We ran r2SCAN+rVV10 on the Mo(110)/wz-Al0.67Sc0.33N(0001)/Mo(110) heterostructure under short-circuit conditions (8 cation planes thick, ordered alloy with zigzag chains of the rarer cation, bcc Mo strained to fit the film, single domain, with 1/3 O added for each outermost cation at its top interface, polarized away from the top interface, at the interface that the polarization points away from) (remark: not checked against measurements; an interface reacted) and found that its number of contacts per unit area between film Al and electrode Mo atoms is 9.6 per nm², its min. contact length (film Al to electrode Mo) is 2.65 angstrom, its mean separation of film Al and electrode Mo atoms in contact across the interface is 3.02 angstrom, its number of contacts per unit area between film Sc and electrode Mo atoms is 14.5 per nm², its min. contact length (film Sc to electrode Mo) is 2.98 angstrom and its mean separation of film Sc and electrode Mo atoms in contact across the interface is 3.39 angstrom.